Simulation summary

HSE gives orthorhombic Ca2 Ir1 Pd1 Zn1 (Imm2) a density of states within about 0.2 eV of the Fermi energy of 0.280 states/eV per atom. MS0 predicts that tetragonal Ba5 Ca1 Mg4 (P4/mmm) has a density of states within about 0.2 eV of the Fermi energy of 1.038 states/eV per atom. HSE predicts that the (010) surface of Hf2NiSi2 (C2/m) (5.8 Å film) has a density of states within about 0.2 eV of the Fermi energy of 0.525 states/eV per atom. rMS-RPBEl gives the (010) surface of orthorhombic As1 Nb2 P1 (Imm2) (5.1 Å thick layer) a density of states within about 0.2 eV of the Fermi energy of 0.905 states/eV per atom. GGA-PBEsol gives the (100) surface of orthorhombic Zn3 Zr2 (Fdd2) (6.9 Å thick layer) a density of states within about 0.2 eV of the Fermi energy of 1.127 states/eV per atom. r2SCAN+D3(BJ) gives a freestanding sheet of monoclinic Hf3 S2 Se1 Te3 (Cm) (2-layer-thick film) a density of states within about 0.2 eV of the Fermi energy of 0.108 states/eV per atom. r²SCAN gives hexagonal As2 La2 Rh1 (P6₃/mmc) a density of states within about 0.2 eV of the Fermi energy of 0.651 states/eV per atom. optB88-vdW gives a slab model of the (100) surface of Au1 Cu1 Si2 Y1 (~10 Å thick, outermost Au replaced by Cd) a density of states within about 0.2 eV of the Fermi energy of 0.475 states/eV per atom. SOGGA gives the (10-10) surface of U4ReOsAl6 (P-3m1) (13.6 Å film) a density of states within about 0.2 eV of the Fermi energy of 1.556 states/eV per atom, a degree of spin polarisation around EF of 11.97 % and a max. atomic spin moment ms of 1.105 Bohr magnetons. r²SCAN gives tetragonal As1 La2 Se1 (P4/mmm) a density of states within about 0.2 eV of the Fermi energy of 0.382 states/eV per atom and a mean Fermi velocity ⟨vF⟩ of 6.660 10⁵ m/s. SCAN+rVV10 gives orthorhombic Au1 Ni1 Sn2 (Pmmn) a density of states within about 0.2 eV of the Fermi energy of 0.408 states/eV per atom. r²SCAN gives the (010) surface of BaPt2GeBi (P21/m) (4.7 Å film) a density of states within about 0.2 eV of the Fermi energy of 0.549 states/eV per atom. LDA gives the (001) surface of orthorhombic Rh2 Ta1 (Cmcm) (7.8 Å thick layer) a density of states within about 0.2 eV of the Fermi energy of 0.794 states/eV per atom. HSE predicts that the (11-20) surface of hexagonal N2 S1 Sb1 Ti4 (P-6m2) (4.8 Å thick layer) has a density of states within about 0.2 eV of the Fermi energy of 0.313 states/eV per atom. r2SCAN+rVV10 gives the (11-20) surface of hexagonal Ga1 Ge1 Mg4 Pt2 (P-6m2) (10.9 Å thick layer) (remark: doubtful) a density of states within about 0.2 eV of the Fermi energy of 0.366 states/eV per atom. r2SCAN+SOC gives the (010) surface of orthorhombic Sb1 Sc5 Se4 (Immm) (9.7 Å thick layer) a density of states within about 0.2 eV of the Fermi energy of 0.673 states/eV per atom.